| crystal | symmetry | system | method | remark | CBM effective mass [m_e] | expt. |
|---|---|---|---|---|---|---|
| N | Immm | - | HSE06+D3 | - | 2.14 | - |
| Pb2ZrTiN4 | P4mm | lattice parameters set to Ba2ZrTiN4 values | GGA-PBEsol | - | 0.59 | - |
| Sr2ZrPbO6 | R3 | - | LDA | - | 0.50 | - |
| Nb2O5 | C2/m | - | GGA-PBEsol | doubtful: a label or description may not fit the structure that was computed | 0.71 | Nb2O5 (α): electron mass 4 m_e (oxygen-deficient, n-type, Seebeck effect) |
| C4H5Br3O3 | P-1 | P = 6 GPa | r2SCAN+D3(BJ)-ATM+SOC | - | 1.13 | - |
| SiC | P3m1 | +1.5% shear strain between [11-20] and [0001] | r²SCAN | - | 0.35 | unstrained SiC (phase not stated): electron mass 0.6 m_e (mean value) |
| C6H4ClNO | P21 | - | HSE06+D3(BJ) | doubtful: the cell isn't fully relaxed | 4.14 | - |
| Ca2AgBiS4 | P2/m | - | GGA-PBEsol | doubtful | 0.32 | - |
| Rb2TeCl4Br2 | I4/mmm | - | r²SCAN | - | 0.53 | - |
| RaP2O6 | P-31m | - | GGA-PBEsol | - | 0.48 | - |
| Al2ZnSnN4 | Pm | lattice parameters set to Sc2ZnSnN4 values | r²SCAN | - | 0.14 | - |
| SbPbF7 | P-1 | P = 2 GPa | rVV10 | - | 1.22 | - |
| Zn2STe | I-42d | - | GGA-PBEsol | - | 0.12 | - |
| NaNbWO6 | P-421m | +0.5% biaxial strain in the (001) plane | GLLB-SC | doubtful | 2.40 | - |
| Cd5ZnS3Se3 | P3m1 | - | GGA-PBEsol | - | 0.09 | - |
| Zn2SeTe | Cm | - | r²SCAN | - | 0.13 | - |